{"compound": "rhombohedral Mg2P2Se6", "space_group": "R-3", "system": "I at the Se position", "method": "r²SCAN+rVV10 with HSE06 band edges", "FWHM at 300 K of the luminescence from hole capture by a centre of charge 0 [eV]": 0.41}